Simulation summary

Crystal	Space group	System	Theory	Remark	⁹¹Zr anisotropic hyperfine coupling constant b (A∥ = a + 2b) [MHz]
monoclinic zirconia	-	C–Al complex (CO–AlZr), charge 0, spin 1/2, on the O site with 3 Zr at a mean 2.09 Å, about C1 symmetry, nucleus: Zr with 7 O at 2.03 to 2.34 Å, 3.31 Å from the atom with the most spin	DD-PBE0 on HSE06 geometries	this charge is never the stable one; the isotropic part lacks core polarization	-1.56
A-type lanthanum oxide	-	vacancy–Zr complex (VO–ZrLa), charge 0, spin 1/2, on the O site with 4 La at a mean 2.39 Å, about Cs symmetry, nucleus: Zr with 4 O at 2.06 to 2.24 Å, part of the defect and with the most spin	PBEsol on HSE06 geometries	hardly checked against measurements for such a metal; this charge is never the stable one; the isotropic part lacks core polarization	-4.72
ordered Hf₀.₅Zr₀.₅O₂	Pc	W–Al complex (WHf–AlZr), polar orthorhombic phase, Hf and Zr in alternate (001) planes, charge -3, spin 1, about C1 symmetry, nucleus: Zr with 7 O at 2.04 to 2.29 Å, 3.44 Å from the atom with the most spin	r²SCAN on HSE06 geometries	hardly checked against measurements for such a metal; the isotropic part lacks core polarization; in a test radical the isotropic part was over 25% off the all-electron value	0.42
zircon-type ZrSiO₄	-	H–H complex (Hᵢ–Hᵢ), charge -1, spin 1/2, about C1 symmetry, nucleus: Zr with 8 O at 2.15 to 2.30 Å and 2 H at 2.29 to 2.46 Å, 3.63 Å from the atom with the most spin	PBEsol on HSE06 geometries	hardly checked against measurements for such a metal; this charge is never the stable one; the orbital term is left out, and may be large; the isotropic part lacks core polarization	7.40
monoclinic hafnium oxide	-	Zr–W complex (ZrHf–WHf), charge +1, spin 1/2, about C1 symmetry, nucleus: Zr with 7 O at 2.04 to 2.29 Å, part of the defect, 3.45 Å from the atom with the most spin	DD-PBE0 on HSE06 geometries	hardly checked against measurements for such a metal; the isotropic part lacks core polarization	-0.22
wurtzite AlN	P63mc	Zn on Al's site next to Zr on Al's site, charge -1, spin 1/2, about Cs symmetry, nucleus: Zr with 5 N at 1.99 to 2.70 Å, part of the defect and with the most spin	r²SCAN on HSE06 geometries	hardly checked against measurements for such a metal; the orbital term is left out, and may be large; the isotropic part lacks core polarization; in a test radical the isotropic part was over 25% off the all-electron value	17.2
alpha-Al2O3	R-3c	La on Al's site next to Zr on Al's site, charge 0, spin 1/2, about C3 symmetry, nucleus: Zr with 6 O at 2.08 to 2.13 Å, part of the defect and with the most spin	DD-PBE0 on HSE06 geometries	hardly checked against measurements for such a metal; the orbital term is left out, and may be large; the isotropic part lacks core polarization	-17.2
alpha-quartz silica	P3₂21	Zr–Zr complex (ZrSi–ZrSi), charge +1, spin 1/2, about C1 symmetry, nucleus: Zr with 6 O at 1.90 to 2.83 Å, part of the defect, 2.17 Å from the atom with the most spin	HSE	the isotropic part lacks core polarization	-0.27